1. NaSrCuF₆ in P312: r2SCAN ab-plane hole mass 30 m0